Relaxed structures from a DFT study of Cp adsorbed on Al/Cu-terminated η2-CuAl(001) (axes b < c < a)

They can include metastable forms and reference structures, such as a clean host or a free molecule. Learned potentials proposed many of the starting structures, and made any amorphous part.

A slab (Al60C5Cu55H5), relaxed in rev-vdW-DF2 with the first 80 atoms held:
125
Lattice="11.861 0 0 -5.7262 10.3872 0 0 0 27.5" pbc="T T F"
Al 3.222 1.439 6
Cu 5.719 1.651 6.026
Al -0.295 3.516 6
Cu 2.202 3.728 6.026
Al 8.048 5.594 6
Cu -1.315 5.806 6.026
Al 4.531 7.671 6
Cu 7.028 7.883 6.026
Al 1.013 9.749 6
Cu 3.511 9.961 6.026
Al 8.217 1.863 6.053
Al 4.699 3.94 6.053
Al 1.182 6.018 6.053
Al -2.335 8.095 6.053
Al 6.008 10.173 6.053
Cu 1.074 1.818 7.314
Cu 9.417 3.895 7.314
Cu 5.9 5.973 7.314
Cu 2.382 8.05 7.314
Cu -1.135 10.128 7.314
Cu 10.333 1.429 7.399
Cu 6.815 3.507 7.399
Cu 3.298 5.584 7.399
Cu -0.219 7.662 7.399
Cu -3.737 9.739 7.399
Al 5.745 1.694 8.638
Al 2.228 3.772 8.638
Al -1.29 5.849 8.638
Al 7.054 7.926 8.638
Al 3.536 10.004 8.638
Al 2.954 0.985 8.86
Al -0.563 3.063 8.86
Al 7.78 5.14 8.86
Al 4.263 7.217 8.86
Al 0.745 9.295 8.86
Al 0.163 0.276 9.083
Al 8.507 2.353 9.083
Al 4.989 4.431 9.083
Al 1.472 6.508 9.083
Al -2.046 8.586 9.083
Cu 7.436 0.541 10.321
Cu 3.919 2.618 10.321
Cu 0.401 4.696 10.321
Cu -3.116 6.773 10.321
Cu 5.227 8.851 10.321
Cu 4.834 0.152 10.406
Cu 1.317 2.229 10.406
Cu -2.201 4.307 10.406
Cu 6.143 6.384 10.406
Cu 2.625 8.462 10.406
Al 9.552 0.107 11.668
Cu 0.189 0.319 11.694
Al 2.686 0.531 11.72
Al 6.035 2.185 11.668
Cu 8.532 2.397 11.694
Al -0.832 2.608 11.72
Al 2.517 4.262 11.668
Cu 5.015 4.474 11.694
Al 7.512 4.686 11.72
Al -1 6.34 11.668
Cu 1.497 6.551 11.694
Al 3.995 6.763 11.72
Al -4.518 8.417 11.668
Cu -2.02 8.629 11.694
Al 0.477 8.841 11.72
Cu 7.404 0.486 12.982
Cu 3.886 2.564 12.982
Cu 0.369 4.641 12.982
Cu -3.148 6.718 12.982
Cu 5.195 8.796 12.982
Cu 4.802 0.097 13.067
Cu 1.284 2.175 13.067
Cu -2.233 4.252 13.067
Cu 6.111 6.33 13.067
Cu 2.593 8.407 13.067
Al 0.214 0.362 14.305
Al 8.557 2.44 14.305
Al 5.04 4.517 14.305
Al 1.523 6.595 14.305
Al -1.995 8.672 14.305
Al -1.245 5.92 14.53
Al 7.091 7.99 14.524
Al 3.577 10.077 14.53
Al 5.794 1.71 14.574
Al 2.217 3.822 14.574
Al 2.961 0.996 14.696
Al 7.807 5.193 14.741
Al 4.296 7.267 14.741
Al -0.569 3.13 14.753
Al 0.807 9.322 14.753
Cu 4.137 2.989 15.982
Cu 6.713 3.4 16.019
Cu 3.254 5.442 16.019
Cu 10.259 1.293 16.067
Cu -0.303 7.531 16.067
Cu -3.831 9.58 16.058
Cu 7.681 1.006 16.204
Cu 0.69 5.135 16.204
Cu -2.864 7.208 16.181
Cu 5.486 9.282 16.181
Al 0.623 1.044 17.098
Al 8.924 3.068 17.105
Al 1.896 7.219 17.105
Al -1.595 9.359 17.098
Cu 3.043 1.135 17.16
Cu 7.846 5.265 17.239
Cu 4.341 7.335 17.239
Cu -0.425 3.229 17.254
Al -1.517 5.457 17.299
Al 6.765 7.437 17.256
Cu 0.824 9.496 17.254
Al 3.303 9.616 17.299
Al 5.56 1.518 17.544
Al 2.163 3.524 17.544
Al 5.269 4.905 17.526
C 4.698 3.938 19.236
C 5.272 2.518 19.383
C 3.177 3.755 19.383
H 6.26 2.461 19.867
H 2.65 4.592 19.867
C 4.188 1.73 19.994
C 3.011 2.425 19.994
H 5.073 4.573 20.064
H 4.303 0.704 20.351
H 2.057 2.03 20.35

A slab (Al60C5Cu55H5), relaxed in rev-vdW-DF2 with the first 80 atoms held:
125
Lattice="11.861 0 0 -5.7262 10.3872 0 0 0 27.5" pbc="T T F"
Al 3.222 1.439 6
Cu 5.719 1.651 6.026
Al -0.295 3.516 6
Cu 2.202 3.728 6.026
Al 8.048 5.594 6
Cu -1.315 5.806 6.026
Al 4.531 7.671 6
Cu 7.028 7.883 6.026
Al 1.013 9.749 6
Cu 3.511 9.961 6.026
Al 8.217 1.863 6.053
Al 4.699 3.94 6.053
Al 1.182 6.018 6.053
Al -2.335 8.095 6.053
Al 6.008 10.173 6.053
Cu 1.074 1.818 7.314
Cu 9.417 3.895 7.314
Cu 5.9 5.973 7.314
Cu 2.382 8.05 7.314
Cu -1.135 10.128 7.314
Cu 10.333 1.429 7.399
Cu 6.815 3.507 7.399
Cu 3.298 5.584 7.399
Cu -0.219 7.662 7.399
Cu -3.737 9.739 7.399
Al 5.745 1.694 8.638
Al 2.228 3.772 8.638
Al -1.29 5.849 8.638
Al 7.054 7.926 8.638
Al 3.536 10.004 8.638
Al 2.954 0.985 8.86
Al -0.563 3.063 8.86
Al 7.78 5.14 8.86
Al 4.263 7.217 8.86
Al 0.745 9.295 8.86
Al 0.163 0.276 9.083
Al 8.507 2.353 9.083
Al 4.989 4.431 9.083
Al 1.472 6.508 9.083
Al -2.046 8.586 9.083
Cu 7.436 0.541 10.321
Cu 3.919 2.618 10.321
Cu 0.401 4.696 10.321
Cu -3.116 6.773 10.321
Cu 5.227 8.851 10.321
Cu 4.834 0.152 10.406
Cu 1.317 2.229 10.406
Cu -2.201 4.307 10.406
Cu 6.143 6.384 10.406
Cu 2.625 8.462 10.406
Al 9.552 0.107 11.668
Cu 0.189 0.319 11.694
Al 2.686 0.531 11.72
Al 6.035 2.185 11.668
Cu 8.532 2.397 11.694
Al -0.832 2.608 11.72
Al 2.517 4.262 11.668
Cu 5.015 4.474 11.694
Al 7.512 4.686 11.72
Al -1 6.34 11.668
Cu 1.497 6.551 11.694
Al 3.995 6.763 11.72
Al -4.518 8.417 11.668
Cu -2.02 8.629 11.694
Al 0.477 8.841 11.72
Cu 7.404 0.486 12.982
Cu 3.886 2.564 12.982
Cu 0.369 4.641 12.982
Cu -3.148 6.718 12.982
Cu 5.195 8.796 12.982
Cu 4.802 0.097 13.067
Cu 1.284 2.175 13.067
Cu -2.233 4.252 13.067
Cu 6.111 6.33 13.067
Cu 2.593 8.407 13.067
Al 0.214 0.362 14.305
Al 8.557 2.44 14.305
Al 5.04 4.517 14.305
Al 1.523 6.595 14.305
Al -1.995 8.672 14.305
Al 5.783 1.763 14.534
Al 2.269 3.84 14.529
Al -1.251 5.919 14.527
Al 3.579 10.081 14.524
Al 7.082 7.961 14.561
Al 2.983 1.036 14.727
Al 7.834 5.166 14.743
Al 4.257 7.271 14.732
Al -0.534 3.106 14.765
Al 0.772 9.345 14.763
Cu -3.821 9.617 16.013
Cu 10.279 1.265 16.11
Cu 6.735 3.377 16.073
Cu 3.224 5.444 16.069
Cu -0.312 7.521 16.085
Cu 5.489 9.26 16.114
Cu 7.696 0.971 16.17
Cu 4.19 3.076 16.189
Cu 0.652 5.118 16.17
Cu -2.875 7.213 16.158
Al 8.932 3.072 17.11
Al 5.45 5.211 17.123
Al 1.9 7.22 17.11
Cu 3.048 1.136 17.204
Cu 7.876 5.325 17.247
Cu 4.368 7.383 17.226
Al -1.679 9.265 17.188
Al 5.51 1.288 17.284
Cu -0.464 3.172 17.279
Al 1.97 3.334 17.261
Al -1.522 5.455 17.3
Cu 0.817 9.44 17.271
Al 3.314 9.605 17.287
Al 0.566 0.842 17.353
Al 6.905 7.701 17.524
C 7.157 8.479 19.516
C -5.304 9.803 19.627
H 5.485 9.996 19.654
C -3.29 8.671 19.785
C 1.437 0.342 19.876
H 6.627 7.613 19.935
H -2.561 7.865 19.861
C -3.041 10.025 19.959
H 1.299 1.406 20.063
H 3.652 0.094 20.165

A slab (Al60C5Cu55H5), relaxed in rev-vdW-DF2 with the first 80 atoms held:
125
Lattice="11.861 0 0 -5.7262 10.3872 0 0 0 27.5" pbc="T T F"
Al 3.222 1.439 6
Cu 5.719 1.651 6.026
Al -0.295 3.516 6
Cu 2.202 3.728 6.026
Al 8.048 5.594 6
Cu -1.315 5.806 6.026
Al 4.531 7.671 6
Cu 7.028 7.883 6.026
Al 1.013 9.749 6
Cu 3.511 9.961 6.026
Al 8.217 1.863 6.053
Al 4.699 3.94 6.053
Al 1.182 6.018 6.053
Al -2.335 8.095 6.053
Al 6.008 10.173 6.053
Cu 1.074 1.818 7.314
Cu 9.417 3.895 7.314
Cu 5.9 5.973 7.314
Cu 2.382 8.05 7.314
Cu -1.135 10.128 7.314
Cu 10.333 1.429 7.399
Cu 6.815 3.507 7.399
Cu 3.298 5.584 7.399
Cu -0.219 7.662 7.399
Cu -3.737 9.739 7.399
Al 5.745 1.694 8.638
Al 2.228 3.772 8.638
Al -1.29 5.849 8.638
Al 7.054 7.926 8.638
Al 3.536 10.004 8.638
Al 2.954 0.985 8.86
Al -0.563 3.063 8.86
Al 7.78 5.14 8.86
Al 4.263 7.217 8.86
Al 0.745 9.295 8.86
Al 0.163 0.276 9.083
Al 8.507 2.353 9.083
Al 4.989 4.431 9.083
Al 1.472 6.508 9.083
Al -2.046 8.586 9.083
Cu 7.436 0.541 10.321
Cu 3.919 2.618 10.321
Cu 0.401 4.696 10.321
Cu -3.116 6.773 10.321
Cu 5.227 8.851 10.321
Cu 4.834 0.152 10.406
Cu 1.317 2.229 10.406
Cu -2.201 4.307 10.406
Cu 6.143 6.384 10.406
Cu 2.625 8.462 10.406
Al 9.552 0.107 11.668
Cu 0.189 0.319 11.694
Al 2.686 0.531 11.72
Al 6.035 2.185 11.668
Cu 8.532 2.397 11.694
Al -0.832 2.608 11.72
Al 2.517 4.262 11.668
Cu 5.015 4.474 11.694
Al 7.512 4.686 11.72
Al -1 6.34 11.668
Cu 1.497 6.551 11.694
Al 3.995 6.763 11.72
Al -4.518 8.417 11.668
Cu -2.02 8.629 11.694
Al 0.477 8.841 11.72
Cu 7.404 0.486 12.982
Cu 3.886 2.564 12.982
Cu 0.369 4.641 12.982
Cu -3.148 6.718 12.982
Cu 5.195 8.796 12.982
Cu 4.802 0.097 13.067
Cu 1.284 2.175 13.067
Cu -2.233 4.252 13.067
Cu 6.111 6.33 13.067
Cu 2.593 8.407 13.067
Al 0.214 0.362 14.305
Al 8.557 2.44 14.305
Al 5.04 4.517 14.305
Al 1.523 6.595 14.305
Al -1.995 8.672 14.305
Al 2.274 3.839 14.529
Al -1.252 5.91 14.531
Al 7.096 7.997 14.53
Al 3.593 10.068 14.523
Al 5.755 1.753 14.551
Al 7.805 5.189 14.734
Al 0.774 9.315 14.711
Al 2.965 1.051 14.765
Al -0.535 3.106 14.754
Al 4.3 7.268 14.764
Cu 6.76 3.365 16.033
Cu 7.667 0.946 16.068
Cu 10.223 1.306 16.081
Cu 3.215 5.446 16.07
Cu -0.306 7.512 16.066
Cu -3.808 9.603 16.073
Cu 4.209 3.055 16.225
Cu 0.646 5.119 16.181
Cu -2.85 7.206 16.182
Cu 5.487 9.299 16.195
Al 0.591 0.992 17.114
Al 5.42 5.146 17.104
Al 1.897 7.229 17.114
Al -1.594 9.34 17.107
Cu 7.862 5.272 17.226
Cu 0.841 9.445 17.19
Cu 3.091 1.151 17.28
Cu -0.511 3.187 17.264
Al 1.99 3.375 17.301
Al -1.576 5.364 17.264
Cu 4.35 7.39 17.272
Al 6.83 7.531 17.3
Al 3.3 9.667 17.319
Al 5.638 1.379 17.469
Al 8.78 2.87 17.457
C 8.12 2.365 19.488
C 6.683 2.119 19.598
H 5.93 2.908 19.651
H 8.53 3.33 19.815
H 9.835 0.985 19.939
C 8.756 1.127 19.861
C 6.504 0.783 19.996
C 7.78 0.166 20.119
H 5.546 0.303 20.195
H 2.23 9.514 20.389

A slab (Al60C5Cu55H5), relaxed in rev-vdW-DF2 with the first 80 atoms held:
125
Lattice="11.861 0 0 -5.7262 10.3872 0 0 0 27.5" pbc="T T F"
Al 3.222 1.439 6
Cu 5.719 1.651 6.026
Al -0.295 3.516 6
Cu 2.202 3.728 6.026
Al 8.048 5.594 6
Cu -1.315 5.806 6.026
Al 4.531 7.671 6
Cu 7.028 7.883 6.026
Al 1.013 9.749 6
Cu 3.511 9.961 6.026
Al 8.217 1.863 6.053
Al 4.699 3.94 6.053
Al 1.182 6.018 6.053
Al -2.335 8.095 6.053
Al 6.008 10.173 6.053
Cu 1.074 1.818 7.314
Cu 9.417 3.895 7.314
Cu 5.9 5.973 7.314
Cu 2.382 8.05 7.314
Cu -1.135 10.128 7.314
Cu 10.333 1.429 7.399
Cu 6.815 3.507 7.399
Cu 3.298 5.584 7.399
Cu -0.219 7.662 7.399
Cu -3.737 9.739 7.399
Al 5.745 1.694 8.638
Al 2.228 3.772 8.638
Al -1.29 5.849 8.638
Al 7.054 7.926 8.638
Al 3.536 10.004 8.638
Al 2.954 0.985 8.86
Al -0.563 3.063 8.86
Al 7.78 5.14 8.86
Al 4.263 7.217 8.86
Al 0.745 9.295 8.86
Al 0.163 0.276 9.083
Al 8.507 2.353 9.083
Al 4.989 4.431 9.083
Al 1.472 6.508 9.083
Al -2.046 8.586 9.083
Cu 7.436 0.541 10.321
Cu 3.919 2.618 10.321
Cu 0.401 4.696 10.321
Cu -3.116 6.773 10.321
Cu 5.227 8.851 10.321
Cu 4.834 0.152 10.406
Cu 1.317 2.229 10.406
Cu -2.201 4.307 10.406
Cu 6.143 6.384 10.406
Cu 2.625 8.462 10.406
Al 9.552 0.107 11.668
Cu 0.189 0.319 11.694
Al 2.686 0.531 11.72
Al 6.035 2.185 11.668
Cu 8.532 2.397 11.694
Al -0.832 2.608 11.72
Al 2.517 4.262 11.668
Cu 5.015 4.474 11.694
Al 7.512 4.686 11.72
Al -1 6.34 11.668
Cu 1.497 6.551 11.694
Al 3.995 6.763 11.72
Al -4.518 8.417 11.668
Cu -2.02 8.629 11.694
Al 0.477 8.841 11.72
Cu 7.404 0.486 12.982
Cu 3.886 2.564 12.982
Cu 0.369 4.641 12.982
Cu -3.148 6.718 12.982
Cu 5.195 8.796 12.982
Cu 4.802 0.097 13.067
Cu 1.284 2.175 13.067
Cu -2.233 4.252 13.067
Cu 6.111 6.33 13.067
Cu 2.593 8.407 13.067
Al 0.214 0.362 14.305
Al 8.557 2.44 14.305
Al 5.04 4.517 14.305
Al 1.523 6.595 14.305
Al -1.995 8.672 14.305
Al 5.787 1.763 14.526
Al 2.267 3.841 14.528
Al -1.248 5.915 14.534
Al 7.1 8 14.525
Al 3.552 10.046 14.56
Al -0.532 3.112 14.726
Al 4.311 7.238 14.731
Al 0.743 9.355 14.744
Al 2.977 1.032 14.766
Al 7.811 5.187 14.763
Cu 10.265 1.298 16.011
Cu 6.737 3.358 16.085
Cu 3.21 5.451 16.07
Cu -0.294 7.529 16.073
Cu 5.459 9.275 16.109
Cu -3.856 9.613 16.11
Cu 7.704 0.965 16.159
Cu 4.166 3.042 16.17
Cu 0.67 5.154 16.188
Cu -2.866 7.209 16.17
Al 5.406 5.149 17.11
Al 1.932 7.288 17.123
Al -1.622 9.305 17.11
Al 8.923 3.002 17.192
Cu -0.479 3.219 17.203
Cu 4.357 7.389 17.226
Cu 0.862 9.468 17.249
Cu 2.999 1.124 17.282
Al 5.51 1.3 17.299
Al 1.966 3.333 17.259
Cu 7.872 5.274 17.27
Al -1.532 5.447 17.283
Al 6.811 7.541 17.291
Al 0.457 0.899 17.356
Al 3.414 9.763 17.52
C 4.006 10.354 19.509
C 11.175 0.165 19.614
H 6.18 9.745 19.663
C 9.142 1.26 19.786
H 8.07 1.448 19.858
C -0.448 1.516 19.882
H 3.558 9.44 19.921
C 10.153 2.195 19.963
H 0.526 1.968 20.065
H 10.022 3.255 20.175

A slab (Al60C5Cu55H5), relaxed in rev-vdW-DF2 with the first 80 atoms held:
125
Lattice="11.861 0 0 -5.7262 10.3872 0 0 0 27.5" pbc="T T F"
Al 3.222 1.439 6
Cu 5.719 1.651 6.026
Al -0.295 3.516 6
Cu 2.202 3.728 6.026
Al 8.048 5.594 6
Cu -1.315 5.806 6.026
Al 4.531 7.671 6
Cu 7.028 7.883 6.026
Al 1.013 9.749 6
Cu 3.511 9.961 6.026
Al 8.217 1.863 6.053
Al 4.699 3.94 6.053
Al 1.182 6.018 6.053
Al -2.335 8.095 6.053
Al 6.008 10.173 6.053
Cu 1.074 1.818 7.314
Cu 9.417 3.895 7.314
Cu 5.9 5.973 7.314
Cu 2.382 8.05 7.314
Cu -1.135 10.128 7.314
Cu 10.333 1.429 7.399
Cu 6.815 3.507 7.399
Cu 3.298 5.584 7.399
Cu -0.219 7.662 7.399
Cu -3.737 9.739 7.399
Al 5.745 1.694 8.638
Al 2.228 3.772 8.638
Al -1.29 5.849 8.638
Al 7.054 7.926 8.638
Al 3.536 10.004 8.638
Al 2.954 0.985 8.86
Al -0.563 3.063 8.86
Al 7.78 5.14 8.86
Al 4.263 7.217 8.86
Al 0.745 9.295 8.86
Al 0.163 0.276 9.083
Al 8.507 2.353 9.083
Al 4.989 4.431 9.083
Al 1.472 6.508 9.083
Al -2.046 8.586 9.083
Cu 7.436 0.541 10.321
Cu 3.919 2.618 10.321
Cu 0.401 4.696 10.321
Cu -3.116 6.773 10.321
Cu 5.227 8.851 10.321
Cu 4.834 0.152 10.406
Cu 1.317 2.229 10.406
Cu -2.201 4.307 10.406
Cu 6.143 6.384 10.406
Cu 2.625 8.462 10.406
Al 9.552 0.107 11.668
Cu 0.189 0.319 11.694
Al 2.686 0.531 11.72
Al 6.035 2.185 11.668
Cu 8.532 2.397 11.694
Al -0.832 2.608 11.72
Al 2.517 4.262 11.668
Cu 5.015 4.474 11.694
Al 7.512 4.686 11.72
Al -1 6.34 11.668
Cu 1.497 6.551 11.694
Al 3.995 6.763 11.72
Al -4.518 8.417 11.668
Cu -2.02 8.629 11.694
Al 0.477 8.841 11.72
Cu 7.404 0.486 12.982
Cu 3.886 2.564 12.982
Cu 0.369 4.641 12.982
Cu -3.148 6.718 12.982
Cu 5.195 8.796 12.982
Cu 4.802 0.097 13.067
Cu 1.284 2.175 13.067
Cu -2.233 4.252 13.067
Cu 6.111 6.33 13.067
Cu 2.593 8.407 13.067
Al 0.214 0.362 14.305
Al 8.557 2.44 14.305
Al 5.04 4.517 14.305
Al 1.523 6.595 14.305
Al -1.995 8.672 14.305
Al 5.788 1.761 14.526
Al 2.268 3.84 14.528
Al -1.248 5.915 14.535
Al 7.102 8 14.524
Al 3.551 10.047 14.561
Al -0.532 3.113 14.728
Al 4.311 7.237 14.729
Al 0.744 9.356 14.747
Al 2.978 1.032 14.766
Al 7.811 5.188 14.762
Cu 10.269 1.295 16.014
Cu 6.736 3.358 16.082
Cu 3.211 5.45 16.069
Cu -0.292 7.529 16.074
Cu 5.46 9.272 16.102
Cu -3.855 9.612 16.111
Cu 7.708 0.966 16.167
Cu 4.167 3.041 16.17
Cu 0.671 5.152 16.188
Cu -2.863 7.209 16.171
Al 5.406 5.148 17.11
Al 1.934 7.287 17.124
Al -1.62 9.305 17.111
Al 8.926 3.011 17.175
Cu -0.478 3.217 17.207
Cu 4.359 7.387 17.223
Cu 3.001 1.122 17.28
Al 5.511 1.299 17.3
Al 1.965 3.328 17.257
Cu 7.873 5.276 17.269
Al -1.529 5.449 17.286
Al 6.812 7.54 17.287
Cu 0.868 9.468 17.253
Al 0.456 0.891 17.37
Al 3.423 9.761 17.523
C 4.062 10.323 19.51
C 11.234 0.13 19.595
H 6.238 9.707 19.635
C 9.206 1.225 19.815
H 8.135 1.415 19.897
C -0.384 1.477 19.882
H 3.622 9.402 19.917
C 10.22 2.157 19.989
H 0.593 1.925 20.061
H -1.768 3.215 20.209
